## Sc2PdCuIn4 (Amm2)
r2SCAN results
permittivity at 633 nm (ε1): -0.72
permittivity at 633 nm (ε2): 20

## GaMg$_2$LaGe (I4mm)
r2SCAN results
permittivity at 633 nm (ε1): 0.82
permittivity at 633 nm (ε2): 20

## Bi$_2$PdZr$_6$ (P$\bar{6}$2m)
r2SCAN results
permittivity at 633 nm (ε1): 1.2
permittivity at 633 nm (ε2): 22

## Sn$_2$RhNi (P$\bar{3}$m1)
r2SCAN results
permittivity at 633 nm (ε1): -7.1
permittivity at 633 nm (ε2): 10

## GaNi$_2$Ho$_6$ (Immm)
r2SCAN results
permittivity at 633 nm (ε1): -3.9
permittivity at 633 nm (ε2): 21

## Ni$_5$Ba$_2$Si$_4$ (C2/m)
r2SCAN results
permittivity at 633 nm (ε1): -1.6
permittivity at 633 nm (ε2): 12

## Hf3Zr2In2 (C2/m)
r2SCAN results
permittivity at 633 nm (ε1): -0.56
permittivity at 633 nm (ε2): 23

## Al$_2$Li$_3$ (R$\bar{3}$m)
r2SCAN results
permittivity at 633 nm (ε1): 18
permittivity at 633 nm (ε2): 22

## SrPt3Ge (Cmcm)
r2SCAN results
permittivity at 633 nm (ε1): -1.4
permittivity at 633 nm (ε2): 19

## BaPtSi (P21/c)
r2SCAN results
permittivity at 633 nm (ε1): -0.47
permittivity at 633 nm (ε2): 12

## Al$_2$IrTa$_3$C (Fd$\bar{3}$m)
r2SCAN results
permittivity at 633 nm (ε1): 0.33
permittivity at 633 nm (ε2): 21

## ScTi2ZnC (P4/mmm)
r2SCAN results
permittivity at 633 nm (ε1): 7.2
permittivity at 633 nm (ε2): 17